{"formula": "rhombohedral ordered GaP₀.₂₅As₀.₇₅", "sg": "R3m", "case": "-3% uniaxial strain parallel to [0001]", "xc": "PBE", "CBM effective mass [m_e]": 0.05, "experiment": "GaP0.25As0.75 (alloy, F-43m): electron mass = 0.15 m_e (5.7e+18 carriers per cm³, 300 K, n-type, reflectivity and Faraday rotation)"}